First-principles data

We ran PBEsol ΔSCF on r2SCAN+rVV10 geometries on a surface Hf atom (bonded to 5 O and F, and to F of the adsorbate; 3.3 Å below the adsorbate-free surface's top heavy atom) beside intact adsorbed MoF6 on F-terminated amorphous HfO2 (6.7 F nm⁻²) (surface coverage 0.84 nm⁻²) (remark: its lab check passed, but had no case like this; one small patch, and a learned potential made the glass; the surface is metastable, as it has a lower form; its calibration, in a metal, may not carry over; a bond of the surface opens; less sure for a transition metal in a compound) and found that its Hf 4f7/2 BE (vs. E_vac of the adsorbate-free surface, one-point calibration to experiment) is 22.03 eV.